| Formula | Space group | Theory | Formation energy [eV atom⁻¹] |
|---|---|---|---|
| MgNb2Ru5B2 | P4/mbm | r2SCAN | -0.41 |